Computed values

In2SeS, isolated sheet, 2L, θ = 180°, Se atop S by HSE06 (remark: doubtful) → E_vac − E_CBM 4.48 eV
GaSe (gallium selenide), isolated sheet, two monolayers stacked with a 180° twist, selenium over hollow sites by LAK → E_vac − E_CBM 3.48 eV
WSeTe, isolated sheet, parallel bilayer, Se-on-Te stacking by r2SCAN (remark: doubtful) → E_vac − E_CBM 3.18 eV
MoTe2, sheet, two layers, parallel, Te over Mo by PBEsol (remark: doubtful) → E_vac − E_CBM 3.86 eV
SnS2 (tin disulfide), isolated sheet, 2L, θ = 180°, S atop Sn by PBE+D3(BJ) → E_vac − E_CBM 5.27 eV
WTe2 (tungsten ditelluride), isolated sheet, bilayer, 0° twist, Te at the hollow site by rev-vdW-DF2 (remark: doubtful) → E_vac − E_CBM 3.85 eV
MoSSe, isolated sheet, two monolayers stacked with a 180° twist, sulfur over hollow sites by LDA (remark: doubtful) → E_vac − E_CBM 3.89 eV
WS2 (tungsten disulfide), isolated sheet by optB88-vdW → E_vac − E_CBM 4.10 eV
InGaTe2, isolated sheet, parallel bilayer, Te-on-Te stacking by PBEsol+D3 (remark: doubtful) → E_vac − E_CBM 4.03 eV
SnBiSbTe4, isolated sheet by PBEsol → E_vac − E_CBM 4.37 eV
MoSe2 (molybdenum diselenide), isolated sheet, two monolayers stacked with a 180° twist, selenium over hollow sites by HSE06 → E_vac − E_CBM 3.76 eV
Cd2AsBr, sheet, two layers, turned 180°, Cd over Cd by HSE06 (remark: doubtful) → E_vac − E_CBM 4.58 eV
InGaS2, sheet, two layers, parallel, S over a deeper S by HSE06+D3(BJ) (remark: doubtful) → E_vac − E_CBM 3.95 eV
WSSe, sheet by LDA (remark: doubtful) → E_vac − E_CBM 3.51 eV
ScSbSe2Te, isolated sheet, 2L, θ = 180°, Te atop Se by r2SCAN (remark: doubtful: the smearing may have much effect on the result) → E_vac − E_CBM 3.87 eV
Ga2SeS, isolated sheet, 2L, θ = 180°, Se atop S by LDA (remark: doubtful) → E_vac − E_CBM 4.26 eV